DFT results

[PET-OMat-S (machine-learned potential)] SnPd in P63/mmc, no. 194: lowest zone-centre optic mode frequency (negative when imaginary) = 104.0 1/cm
[DFT (PBEsol)] SrCuBi in I41md: lowest zone-centre optic mode frequency (negative when imaginary) = 45.08 1/cm
[DFT (PBEsol)] RuSrBa2Se6 in R-3, no. 148: lowest zone-centre optic mode frequency (negative when imaginary) = -119.2 1/cm
[PBEsol+U] ZnAgPO4 in I-4, no. 82, under biaxial strain of -0.8% in the (001) plane: lowest zone-centre optic mode frequency (negative when imaginary) = 72.57 1/cm, mean high-frequency relative permittivity = 3.154, long-wavelength refractive index n∞ averaged over polarisation directions = 1.776, optical birefringence (extraordinary minus ordinary) = -0.004
[r2SCAN+D3(BJ)] NbLaBa2O6 in C2/m, no. 12, +1% strain applied along the [010] axis: lowest zone-centre optic mode frequency (negative when imaginary) = 55.01 1/cm, mean high-frequency relative permittivity = 4.490, long-wavelength refractive index n∞ averaged over polarisation directions = 2.119
[DFT (PBEsol)] NiTaSi in C2/m, no. 12: lowest zone-centre optic mode frequency (negative when imaginary) = 124.3 1/cm, electron-phonon mass enhancement parameter λ = 0.337, average distance an electron travels between collisions at 300 K = 6.012 nm
[DFT (PBEsol)] CdBaBO3F in P-6, no. 174: lowest zone-centre optic mode frequency (negative when imaginary) = 54.26 1/cm, mean high-frequency relative permittivity = 3.245, long-wavelength refractive index n∞ averaged over polarisation directions = 1.801, optical birefringence (extraordinary minus ordinary) = -0.067
[DFT (PBEsol)] PbSrN2 in I-42d, no. 122: lowest zone-centre optic mode frequency (negative when imaginary) = 99.16 1/cm
[optPBE-vdW] CuIr2Hf in P4/mmm, no. 123: lowest zone-centre optic mode frequency (negative when imaginary) = 106.1 1/cm
[r2SCAN+rVV10] Hf3TiSe5Te3 in P3m1, at 8 GPa: lowest zone-centre optic mode frequency (negative when imaginary) = 26.98 1/cm
[DFT (PBEsol)] VCo2Al in Fm-3m: lowest zone-centre optic mode frequency (negative when imaginary) = 228.6 1/cm
[PET-OMat-S (machine-learned potential)] CdAs2 in I4122, -1.5% biaxial strain in the (110) plane: lowest zone-centre optic mode frequency (negative when imaginary) = 43.45 1/cm
[N12] RhPdZnAl in P4mm, at 3 GPa: lowest zone-centre optic mode frequency (negative when imaginary) = 123.7 1/cm
[MACE-MPA-0 (machine-learned potential)] NbHf3CN2 in I4mm, no. 107: lowest zone-centre optic mode frequency (negative when imaginary) = 110.7 1/cm
[DFT (PBEsol)] monoclinic VBiO4 in C2/c: lowest zone-centre optic mode frequency (negative when imaginary) = 69.74 1/cm
[PET-MAD-S 1.6 (machine-learned potential)] Cu2HgGeS2Te2 in Fmm2: lowest zone-centre optic mode frequency (negative when imaginary) = 26.98 1/cm
[SevenNet-l3i5 (machine-learned potential)] HgCaBaF6 in Imm2, no. 44: lowest zone-centre optic mode frequency (negative when imaginary) = 69.80 1/cm
[r2SCAN+rVV10] 2H-VTe2: lowest zone-centre optic mode frequency (negative when imaginary) = 22.98 1/cm
[DFT (r2SCAN)] Pd3Si in Pm-3m, no. 221, at the lattice parameters of Ni3Si: lowest zone-centre optic mode frequency (negative when imaginary) = 234.7 1/cm
[DFT (PBEsol)] Nb3C2P in P63/mmc: lowest zone-centre optic mode frequency (negative when imaginary) = 93.27 1/cm, phonon-induced electrical resistivity parallel to the basal plane at 300 K = 74.74 μΩ·cm, phonon-limited resistivity along the c axis at 300 K = 42.42 μΩ·cm, electron-phonon mass enhancement parameter λ = 0.995, average distance an electron travels between collisions at 300 K = 2.220 nm
[DFT (PBEsol)] InGeTe2 in R-3m, no. 166, -1% strain applied along the [1-100] axis: lowest zone-centre optic mode frequency (negative when imaginary) = 67.04 1/cm
[DFT (r2SCAN)] eta-Sn4Au in Ccce, no. 68, under biaxial strain of -0.8% in the (001) plane: lowest zone-centre optic mode frequency (negative when imaginary) = 31.90 1/cm
[DFT (r2SCAN)] Cu2AgAsO4 in I-42m, no. 121: lowest zone-centre optic mode frequency (negative when imaginary) = -106.6 1/cm
[GFN1-xTB (tight binding)] dhcp Pd in P63/mmc, -1.6% uniaxial strain along [11-20]: lowest zone-centre optic mode frequency (negative when imaginary) = 38.04 1/cm
[hybrid DFT (HSE06)] ordered ZnS0.25Se0.5Te0.25 in Pmm2, no. 25, sheared by +2.4% between the [100] and [010] axes: lowest zone-centre optic mode frequency (negative when imaginary) = 53.25 1/cm
[DFT (r2SCAN)] CdPb2S3 in Immm, no. 71, under biaxial strain of +3% in the (001) plane: lowest zone-centre optic mode frequency (negative when imaginary) = -80.44 1/cm, mean high-frequency relative permittivity = 11.33, long-wavelength refractive index n∞ averaged over polarisation directions = 3.365
[hybrid DFT (HSE06)] ZnCa3 in Pm-3m, no. 221: lowest zone-centre optic mode frequency (negative when imaginary) = 56.26 1/cm
[DFT (PBEsol)] m-NbLaO4, +1.6% axial strain along [001] at fixed cross-section: lowest zone-centre optic mode frequency (negative when imaginary) = 107.4 1/cm, mean high-frequency relative permittivity = 4.879, long-wavelength refractive index n∞ averaged over polarisation directions = 2.209 [experiment: unstrained NbLaO4 (C2/c): refractive index 2.105 (at 589 nm, middle principal value)]
[DFT (PBEsol)] Rh2Ni3 in Immm, -1% biaxial strain in the (100) plane: lowest zone-centre optic mode frequency (negative when imaginary) = 104.6 1/cm
[hybrid DFT (HSE06)] Ag5Hf in P4/mmm, no. 123, (001) plane strained biaxially by +2%, remaining dimensions unchanged: lowest zone-centre optic mode frequency (negative when imaginary) = 46.87 1/cm
[hybrid DFT (HSE06)] NiTiGe in P-6m2, no. 187: lowest zone-centre optic mode frequency (negative when imaginary) = 119.8 1/cm
[DFT (r2SCAN)] Mg3CaSe4 in Cm, no. 8, -2.4% strain applied along the [010] axis: lowest zone-centre optic mode frequency (negative when imaginary) = 37.54 1/cm, mean high-frequency relative permittivity = 4.147, long-wavelength refractive index n∞ averaged over polarisation directions = 2.036